First-principles data

| Formula | Symmetry | Functional | Remark | Effective mass of electrons [m_e] |
|---|---|---|---|---|
| KInS<sub>2</sub> | R3m | DFT (PBEsol) | - | 0.21 |
| CdP<sub>2</sub>O<sub>6</sub> | P-31m | DFT (r2SCAN) | - | 0.38 |
| Pb2Sn2SeTe3 | R-3m | hybrid DFT (HSE06) | doubtful | 0.13 |
| In<sub>2</sub>Ga<sub>2</sub>AlP<sub>5</sub> | I-4m2 | DFT (r2SCAN) | - | 0.21 |
| RbSnAs | R3m | DFT (r2SCAN) | - | 0.10 |
| Rb2LaBiS4 | P2/m | DFT (LDA) | doubtful | 0.40 |
| InScO3 | R3c | DFT (r2SCAN) | - | 0.40 |
| LuGe<sub>2</sub>TaO<sub>8</sub> | I-4 | DFT (r2SCAN) | - | 1.67 |
| Cs<sub>3</sub>SeO<sub>4</sub>F | P-43m | HLE16 | - | 1.77 |
| LaLuO<sub>3</sub> | P6<sub>3</sub>/mmc | r2SCAN+rVV10 | - | 0.44 |
| Hf2SnSSe5 | P3m1 | rev-vdW-DF2 | - | 0.42 |
| Na<sub>6</sub>S<sub>2</sub>Se | I4/mmm | DFT (r2SCAN) | - | 0.29 |
| Sr2AlBiO6 | I4/m | hybrid DFT (HSE06) | - | 0.34 |
| Bi7SbSe12 | Pm | HSE06+D3(BJ) | - | 0.37 |
| Rb2CaMgSb2 | P-4m2 | DFT (LDA) | - | 0.15 |
| CdAl4Sb4S | R3m | DFT (r2SCAN) | - | 0.17 |
| NaCd<sub>2</sub>InSe<sub>4</sub> | I-42m | DFT (PBEsol) | - | 0.11 |
| Au<sub>2</sub>Ga<sub>2</sub>SeS<sub>3</sub> | Cm | DFT (PBEsol) | - | 0.85 |
| SrNaN | I4mm | SCAN | - | 0.17 |
| half-Heusler HfPtGe | F-43m | DFT (PBEsol) | - | 1.01 |
| MgZn4Te5 | I-4 | r2SCAN+D4 | - | 0.13 |
| TiSi<sub>2</sub>C<sub>3</sub> | P3m1 | TM | doubtful | 0.84 |
| Rb2SiH6 | Fm-3m | TASK | - | 0.47 |
| Sc<sub>2</sub>O<sub>2</sub>ClI | P4mm | mBEEF | - | 2.85 |